VCsS2 in C2/c | DFT (PBEsol) | wavenumber of the lowest-lying optical phonon at the Brillouin zone centre (negative if imaginary): 46.11 cm-1
Mg3PtPd in Cmcm | DFT (PBEsol) | wavenumber of the lowest-lying optical phonon at the Brillouin zone centre (negative if imaginary): 56.52 cm-1
Al2Cu2Ag in P4/mbm | EAM (force field) | wavenumber of the lowest-lying optical phonon at the Brillouin zone centre (negative if imaginary): 34.63 cm-1
MnTaTe2 in P21/c | rVV10 | wavenumber of the lowest-lying optical phonon at the Brillouin zone centre (negative if imaginary): 63.27 cm-1
NiPd3Sb8 in R-3 | DFT (PBEsol) | wavenumber of the lowest-lying optical phonon at the Brillouin zone centre (negative if imaginary): 60.37 cm-1
NbTa2CN2 in P3m1 | PET-OMat-S (machine-learned potential) | wavenumber of the lowest-lying optical phonon at the Brillouin zone centre (negative if imaginary): 109.4 cm-1
Ta8Cr in I4/mmm | DFT (PBEsol) | wavenumber of the lowest-lying optical phonon at the Brillouin zone centre (negative if imaginary): 78.60 cm-1
In5Hf4Mg in P4/mmm | PET-OMAD-S (machine-learned potential) | wavenumber of the lowest-lying optical phonon at the Brillouin zone centre (negative if imaginary): 25.33 cm-1
HfZrN in P3m1 | DFT (PBEsol) | wavenumber of the lowest-lying optical phonon at the Brillouin zone centre (negative if imaginary): 133.0 cm-1
Ni2PtTi2 in P4/mbm | DFT (PBEsol) | wavenumber of the lowest-lying optical phonon at the Brillouin zone centre (negative if imaginary): 74.77 cm-1
NiIrScMg in F-43m | DFT (PBEsol) | wavenumber of the lowest-lying optical phonon at the Brillouin zone centre (negative if imaginary): 141.0 cm-1
Ga2In2Ca in I4/mmm | DFT (PBEsol) | wavenumber of the lowest-lying optical phonon at the Brillouin zone centre (negative if imaginary): 21.86 cm-1
Ag3AuMg in Cmcm | DFT (PBEsol) | wavenumber of the lowest-lying optical phonon at the Brillouin zone centre (negative if imaginary): 59.75 cm-1
Zr3Cu4Al2 in C2/m | MACE-MPA-0 (machine-learned potential) | wavenumber of the lowest-lying optical phonon at the Brillouin zone centre (negative if imaginary): 18.40 cm-1
ZnPd4Ti4 in I4/mmm | PET-OMat-S (machine-learned potential) | wavenumber of the lowest-lying optical phonon at the Brillouin zone centre (negative if imaginary): 71.23 cm-1
Zn4RhZr5 in P4/mmm | DFT (PBEsol) | wavenumber of the lowest-lying optical phonon at the Brillouin zone centre (negative if imaginary): 50.37 cm-1
InIr2Hf in I4/mmm | DFT (PBEsol) | wavenumber of the lowest-lying optical phonon at the Brillouin zone centre (negative if imaginary): 119.4 cm-1
IrNaRb2Cl6 in P-3m1 | PET-OMAD-S+D3(BJ) (machine-learned potential) | wavenumber of the lowest-lying optical phonon at the Brillouin zone centre (negative if imaginary): 54.67 cm-1
Sn3Ni2 in R-3c | r2SCAN meta-GGA | wavenumber of the lowest-lying optical phonon at the Brillouin zone centre (negative if imaginary): 43.32 cm-1
PbCa2I6 in P-31m | rVV10 | wavenumber of the lowest-lying optical phonon at the Brillouin zone centre (negative if imaginary): 24.17 cm-1
Pt3NiAl5 in P3m1 | DFT (PBEsol) | wavenumber of the lowest-lying optical phonon at the Brillouin zone centre (negative if imaginary): 34.57 cm-1
Ni4Co in I4/m | DFT (PBEsol) | wavenumber of the lowest-lying optical phonon at the Brillouin zone centre (negative if imaginary): 212.8 cm-1
Cr2La2CSi2 in I4/mmm | DFT (PBEsol) | wavenumber of the lowest-lying optical phonon at the Brillouin zone centre (negative if imaginary): 99.90 cm-1
Cr2MnO8 in P-3 | rVV10 | wavenumber of the lowest-lying optical phonon at the Brillouin zone centre (negative if imaginary): 73.93 cm-1
MoW2TaP4 in P-6m2 | SevenNet-l3i5 (machine-learned potential) | wavenumber of the lowest-lying optical phonon at the Brillouin zone centre (negative if imaginary): 78.83 cm-1
CuFeHf2 in Fm-3m | DFT (PBEsol) | wavenumber of the lowest-lying optical phonon at the Brillouin zone centre (negative if imaginary): 129.1 cm-1
Ba2AgIn2 in C2/m | DFT (PBEsol) | wavenumber of the lowest-lying optical phonon at the Brillouin zone centre (negative if imaginary): 38.62 cm-1
Ir4RuW5 in P4/mmm | DFT (PBEsol) | wavenumber of the lowest-lying optical phonon at the Brillouin zone centre (negative if imaginary): 54.20 cm-1
In4GaAs5 in R3m | DFT (PBEsol) | wavenumber of the lowest-lying optical phonon at the Brillouin zone centre (negative if imaginary): 31.53 cm-1
Zn2AgAu2Ca in P-3m1 | DFT (PBEsol) | wavenumber of the lowest-lying optical phonon at the Brillouin zone centre (negative if imaginary): 59.55 cm-1
Co2Sr3O4Cl2 in I4/mmm | DFT (PBEsol) | wavenumber of the lowest-lying optical phonon at the Brillouin zone centre (negative if imaginary): 74.99 cm-1
Cu2NiCo2 in I4mm | DFT (PBEsol) | wavenumber of the lowest-lying optical phonon at the Brillouin zone centre (negative if imaginary): 115.8 cm-1